Task: estimate the r2SCAN result for a random substitutional alloy of LaRh0.5Cu1.5Si2 in I4/mmm.
Answer: mixing enthalpy 21.6 meV/atom, Ω (regular solution model) 0.288 eV per shared site, mass density 6.60 g cm⁻³ and excess volume relative to Vegard's law 0.2 %

Task: estimate the HSE06 result for the (100) surface of Cs2KFeF6 (cesium potassium iron fluoride) in Fm-3m (terminated by KFeF4 over F, from the bulk band edges).
Answer: valence band maximum below the vacuum level 7.95 eV